Simulation summary

[PBEsol+DMFT] CuFeSi (No. 63), at a pressure of 16 GPa: computed band gap = 0.00 eV
[mBJ] SrAl2SnO6 (R32): electron effective mass = 0.42 electron masses